Simulation summary

thermal ALD of TiSi2 on Si/Ti-terminated C54-TiSi2(131) (axes a < b < c) from Ti(N(CH3)2)2Cl2, then SiH2I2, doses: 10 Pa for 2 s then 100 Pa for 10 s, with 5 s purges by a mean-field microkinetic model on rev-vdW-DF2 (worse than guessing on published processes) (remark: this model missed its lab check; growth from the precursor alone may be false; the model has no sink for the precursor's carbon, so any that stays limits growth; some by-products' volatility is assumed; saturation is unsure, as dense layers rebuild the surface; by-products leave only because the model's crowding weakens their binding; self-limited growth, with solid C favoured) → net GPC (Si, 400 °C) 0.64 atoms/nm², net GPC (Ti, 400 °C) 0.32 atoms/nm²
thermal ALD of TiSi on Si-terminated TiSi(210) (axes b < c < a) from Ti(C6H6)2, then SiH3CH3, doses: 10 Pa for 2 s then 100 Pa for 10 s, with 5 s purges by a mean-field microkinetic model on RPBE//rev-vdW-DF2 (worse than guessing on published processes) (remark: this model missed its lab check; the model has no sink for the precursor's carbon, so any that stays limits growth; no growth of TiSi; that may be false, as this functional puts deposition too far uphill) → net GPC (Si, 400 °C) 0.00 atoms/nm², net GPC (Ti, 400 °C) 0.00 atoms/nm²
thermal ALD of ZrSi2 on Si-terminated ZrSi2(021) (axes c < a < b) from ZrCpCl3, then SiHCl3, then H2, doses: 10 Pa for 2 s then 100 Pa for 10 s then 100 Pa for 10 s, with 5 s purges by a mean-field microkinetic model on optB88-vdW//rev-vdW-DF2 (worse than guessing on published processes) (remark: this model missed its lab check; the model has no sink for the precursor's carbon, so any that stays limits growth; some by-products' volatility is assumed; saturation is unsure, as dense layers rebuild the surface; no growth of ZrSi2, with solid ZrCl3 favoured; that may be false, as this functional puts deposition too far uphill) → net GPC (Si, 100 °C) 0.00 atoms/nm², net GPC (Zr, 100 °C) 0.00 atoms/nm², net GPC (Si, 200 °C) -0.17 atoms/nm², net GPC (Zr, 200 °C) -0.083 atoms/nm²
thermal ALD of TaSi2 on Si-terminated TaSi2(10-12) from TaH3Cp2, then SiH3Cl, doses: 10 Pa for 2 s then 100 Pa for 10 s, with 5 s purges by a mean-field microkinetic model on optB88-vdW//rev-vdW-DF2 (worse than guessing on published processes) (remark: this model missed its lab check; the model has no sink for the precursor's carbon, so any that stays limits growth; saturation is unsure, as dense layers rebuild the surface; no growth of TaSi2, with solid SiC favoured; that may be false, as this functional puts deposition too far uphill) → net GPC (Si, 100 °C) 0.00 atoms/nm², net GPC (Ta, 100 °C) 0.00 atoms/nm², net GPC (Si, 200 °C) 0.00 atoms/nm², net GPC (Ta, 200 °C) 0.00 atoms/nm², net GPC (Si, 300 °C) 0.00 atoms/nm², net GPC (Ta, 300 °C) 0.00 atoms/nm²
thermal ALD of Ti5Si3 on Si/Ti-terminated Ti5Si3(0001) from Ti(CH3CH(CH3)O)4, then SiH3Cl, doses: 10 Pa for 2 s then 100 Pa for 10 s, with 5 s purges by a mean-field microkinetic model on rev-vdW-DF2 (worse than guessing on published processes) (remark: this model missed its lab check; the model has no sink for the precursor's carbon, so any that stays limits growth; no growth of Ti5Si3, with solid SiC favoured; that may be false, as this functional puts deposition too far uphill) → net GPC (Si, 400 °C) 0.00 atoms/nm², net GPC (Ti, 400 °C) 0.00 atoms/nm²
thermal ALD of IrSi on Si-terminated IrSi(011) (axes b < a < c) from Ir(C2H4)2Cp, then Si3H8, doses: 10 Pa for 2 s then 100 Pa for 10 s, with 5 s purges by a mean-field microkinetic model on RPBE//rev-vdW-DF2 (worse than guessing on published processes) (remark: this model missed its lab check; growth from the precursor alone may be false; the model has no sink for the precursor's carbon, so any that stays limits growth; no growth of IrSi; that may be false, as this functional puts deposition too far uphill) → net GPC (Si, 200 °C) 0.0055 atoms/nm²